{"formula": "the product complex of the gas-phase silylation Ni(dmap)2 + Si2H6 → Ni(SiH3)(dmap) + SiH3OCH(CH2N(CH3)2)(CH3)", "case": "singlet; dmap: 1-dimethylamino-2-propoxide", "xc": "ωB97X-V", "remark": "spin-contaminated", "Ni–N distance (bond broken in the reaction) [angstrom]": 2.07, "Mayer bond order of the Ni–N bond broken in the reaction": 0.46, "interatomic distance for the Si–Si bond that undergoes cleavage [angstrom]": 5.20, "Mayer BO for the Si-Si bond that undergoes cleavage": 0.00, "Ni–Si distance (bond formed in the reaction) [angstrom]": 2.29, "Ni-Si MBO (bond formed on reaction)": 0.97}